compound; case; theory; remark; result
wurtzite-structure (B4) CoO(0001) with 5.7 bridging OH per nm², standing in for the native oxide of cobalt; inhibitor layer of trimethoxy(propyl)silane (bound by Si(nPr)(OMe)3 + H* → SiC5H13O2* + CH4O), A = 1.40 nm² per cell; optB88-vdW//r²SCAN+rVV10; "r2SCAN+rVV10 missed its lab check on layers' densities and losses; this method nearly closes the oxide's gap"; reaction energy per added molecule (from 0 to 0.7 per nm²) -1.00 eV
pristine cubic TaN(100), distorted; inhibitor layer of acetic acid (bound by AcOH → C2H3O2* + ½ H2), A = 1.54 nm² per cell; RPBE//r²SCAN+rVV10; "r2SCAN+rVV10 missed its lab check on layers' densities and losses; its electronic state is in doubt; r2SCAN+rVV10's magnetism here may be an artefact"; reaction energy per added molecule (from 0 to 0.6 per nm²) -2.18 eV
bare Mo(110) surface; inhibitor layer of 1-hexene (bound by BuCHCH2 → BuCHCH2*), A = 1.54 nm² per cell; RPBE//r²SCAN+rVV10; "r2SCAN+rVV10 missed its lab check on layers' densities and losses; another form of the layer is likelier"; reaction energy per added molecule (from 0 to 0.7 per nm²) -0.65 eV
bare TiN(100); inhibitor layer of pinacolborane (bound by HBpin → HBpin*), 1.78 nm² cell; optB88-vdW//r²SCAN+rVV10; "r2SCAN+rVV10 missed its lab check on layers' densities and losses; its electronic state is in doubt"; reaction energy per added molecule (from 0 to 0.6 per nm²) -1.54 eV